| compound | system | method | remark | EB(Pt 4f7/2) (EF = 0, calibrated to one experimental line) [eV] | XPS chemical shift of Pt 4f7/2 from the substrate component [eV] | ΔBE_initial(Pt 4f7/2) vs. substrate peak [eV] | final-state relaxation term in BE(Pt 4f7/2) − BE(substrate Pt 4f7/2) [eV] |
|---|---|---|---|---|---|---|---|
| pristine Pt(111) | surface Pt atom (bonded to 9 Pt, and to Ti of the adsorbate; 0.2 Å above the adsorbate-free surface's top heavy atom) beside the adsorbed product of the step Ti(NMe2)4 → Ti(NMe2)3* + NMe2*, 0.94 nm⁻² coverage | r2SCAN ΔSCF on r2SCAN+rVV10 geometries | its lab check passed, but had no case like this; the program warned about the relaxation's electronic state; the product may have lower forms | 71.38 | 0.32 | -0.08 | 0.40 |